At the DFT-PBEsol level, TaNbW4 [Cmme] (2 + 2 superlattice) shows a mean Nb–neighbor distance (8 nearest neighbors) of 2.777 Å.